Calculated properties

[r2SCAN] AuZn4 (I4/m), Au-197 Mossbauer data: quadrupole splitting (Au) = 0.49 mm/s, field gradient Vzz (Au) = 4.67 ×10²¹ V/m², field gradient's asymmetry (Au) = 0.00
[r2SCAN] BaIr2Zn2 (I4/mmm), Ir-193 Mossbauer data: quadrupole splitting (Ir) = 1.32 mm/s, field gradient Vzz (Ir) = 8.58 ×10²¹ V/m², field gradient's asymmetry (Ir) = 0.00
[r2SCAN] ScPt2Au (I-4m2), Au-197 Mossbauer data: quadrupole splitting (Au) = 1.50 mm/s, field gradient Vzz (Au) = 14.2 ×10²¹ V/m², field gradient's asymmetry (Au) = 0.00
[r2SCAN] YRhAu2 (I4/mmm), Au-197 Mossbauer data: quadrupole splitting (Au) = 0.59 mm/s, field gradient Vzz (Au) = 5.52 ×10²¹ V/m², field gradient's asymmetry (Au) = 0.00
[r2SCAN+rVV10] Cs6Au2Br3Cl (C2/m), Au-197 Mossbauer data: quadrupole splitting (Au) = 0.03 mm/s, field gradient Vzz (Au) = 0.31 ×10²¹ V/m², field gradient's asymmetry (Au) = 0.22
[r2SCAN+rVV10] GeIrSe4 (C2/m), Ir-193 Mossbauer data: quadrupole splitting (Ir) = -1.34 mm/s, field gradient Vzz (Ir) = -8.64 ×10²¹ V/m², field gradient's asymmetry (Ir) = 0.20
[r2SCAN] CaCuAuP (P4/nmm), Au-197 Mossbauer data: quadrupole splitting (Au) = 4.10 mm/s, field gradient Vzz (Au) = 38.7 ×10²¹ V/m², field gradient's asymmetry (Au) = 0.00
[r2SCAN] Y2AuZn2 (C2/m), Au-197 Mossbauer data: quadrupole splitting (Au) = 2.82 mm/s, field gradient Vzz (Au) = 26.0 ×10²¹ V/m², field gradient's asymmetry (Au) = 0.36
[r2SCAN] CaAu2Al (Pnma), Au-197 Mossbauer data: quadrupole splitting (Au) = -2.96 mm/s, field gradient Vzz (Au) = -25.2 ×10²¹ V/m², field gradient's asymmetry (Au) = 0.82
[r2SCAN] PdAgAu2 (P4/mmm), Au-197 Mossbauer data: quadrupole splitting (Au) = -0.76 mm/s, field gradient Vzz (Au) = -6.86 ×10²¹ V/m², field gradient's asymmetry (Au) = 0.54
[r2SCAN] ZrIr4Zn2Sn (P4/mmm), 193Ir Mössbauer spectrum: quadrupole splitting (Ir) = 2.35 mm/s, field gradient Vzz (Ir) = 15.2 ×10²¹ V/m², field gradient's asymmetry (Ir) = 0.11
[r2SCAN] La2RhAu (R-3m), Au-197 Mossbauer data: quadrupole splitting (Au) = 0.09 mm/s, field gradient Vzz (Au) = 0.89 ×10²¹ V/m², field gradient's asymmetry (Au) = 0.00
[r2SCAN] Ba2MgAu (Amm2), Au-197 Mossbauer data: quadrupole splitting (Au) = 1.42 mm/s, field gradient Vzz (Au) = 12.1 ×10²¹ V/m², field gradient's asymmetry (Au) = 0.82
[r2SCAN] Mg2NiAu (P4/mmm), Au-197 Mossbauer data: quadrupole splitting (Au) = -0.57 mm/s, field gradient Vzz (Au) = -5.40 ×10²¹ V/m², field gradient's asymmetry (Au) = 0.00
[r2SCAN] CeAuGe (P6_3/mmc), Au-197 Mossbauer data: quadrupole splitting (Au) = 4.44 mm/s, field gradient Vzz (Au) = 41.8 ×10²¹ V/m², field gradient's asymmetry (Au) = 0.00
[r2SCAN] CaAuSi (Imm2), Au-197 Mossbauer data: quadrupole splitting (Au) = 4.84 mm/s, field gradient Vzz (Au) = 45.4 ×10²¹ V/m², field gradient's asymmetry (Au) = 0.16
[r2SCAN] BaAuZnGe2 (I-4m2), Au-197 Mossbauer data: quadrupole splitting (Au) = -0.80 mm/s, field gradient Vzz (Au) = -7.52 ×10²¹ V/m², field gradient's asymmetry (Au) = 0.00
[r2SCAN] V6CoIr (Pm-3), Ir-193 Mossbauer data: quadrupole splitting (Ir) = 0.05 mm/s, field gradient Vzz (Ir) = 0.32 ×10²¹ V/m², field gradient's asymmetry (Ir) = 0.82
[r2SCAN] Fe2Pd9Au (P4/mmm), Au-197 Mossbauer data: quadrupole splitting (Au) = 0.34 mm/s, field gradient Vzz (Au) = 3.18 ×10²¹ V/m², field gradient's asymmetry (Au) = 0.00
[r2SCAN] PrIrP (I4_1md), Ir-193 Mossbauer data: quadrupole splitting (Ir) = 6.06 mm/s, field gradient Vzz (Ir) = 39.1 ×10²¹ V/m², field gradient's asymmetry (Ir) = 0.17
[r2SCAN] Ca2Ir2P (C2/c), Ir-193 Mossbauer data: quadrupole splitting (Ir) = -6.55 mm/s, field gradient Vzz (Ir) = -37.8 ×10²¹ V/m², field gradient's asymmetry (Ir) = 0.89
[r2SCAN] AuCrO4 (P2_1/m), Au-197 Mossbauer data: quadrupole splitting (Au) = 1.16 mm/s, field gradient Vzz (Au) = 10.9 ×10²¹ V/m², field gradient's asymmetry (Au) = 0.16
[r2SCAN+rVV10] Bi4AuTe7 (P-3m1), Au-197 Mossbauer data: quadrupole splitting (Au) = 0.35 mm/s, field gradient Vzz (Au) = 3.27 ×10²¹ V/m², field gradient's asymmetry (Au) = 0.00
[r2SCAN] AuAs2 (Pa-3), Au-197 Mossbauer data: quadrupole splitting (Au) = -0.02 mm/s
[r2SCAN] MnNi2Ir (I-4m2), 193Ir Mössbauer spectrum: quadrupole splitting (Ir) = 0.08 mm/s, field gradient Vzz (Ir) = 0.51 ×10²¹ V/m², field gradient's asymmetry (Ir) = 0.00
[r2SCAN] VWCoIr (Pmmm), Ir-193 Mossbauer data: quadrupole splitting (Ir) = 0.95 mm/s, field gradient Vzz (Ir) = 6.11 ×10²¹ V/m², field gradient's asymmetry (Ir) = 0.18
[r2SCAN] Ca2Au6Zn3 (R-3c), 197Au Mössbauer spectrum: quadrupole splitting (Au) = 1.91 mm/s, field gradient Vzz (Au) = 16.7 ×10²¹ V/m², field gradient's asymmetry (Au) = 0.69
[r2SCAN] Au2Zn2In (P4/mbm), 197Au Mössbauer spectrum: quadrupole splitting (Au) = 1.80 mm/s, field gradient Vzz (Au) = 14.8 ×10²¹ V/m², field gradient's asymmetry (Au) = 0.98
[r2SCAN] Ni2AuIn (I-4m2), Au-197 Mossbauer data: quadrupole splitting (Au) = 0.81 mm/s, field gradient Vzz (Au) = 7.60 ×10²¹ V/m², field gradient's asymmetry (Au) = 0.00
[r2SCAN] TiTaMn2Ir2Al2 (P-4m2), Ir-193 Mossbauer data: quadrupole splitting (Ir) = 0.54 mm/s
[r2SCAN+rVV10] Ac4AuI5 (C2/m), Au-197 Mossbauer data: quadrupole splitting (Au) = 2.38 mm/s, field gradient Vzz (Au) = 20.1 ×10²¹ V/m², field gradient's asymmetry (Au) = 0.86
[r2SCAN] Hf2NiIr (P2_1/m), Ir-193 Mossbauer data: quadrupole splitting (Ir) = 3.86 mm/s, field gradient Vzz (Ir) = 25.0 ×10²¹ V/m², field gradient's asymmetry (Ir) = 0.05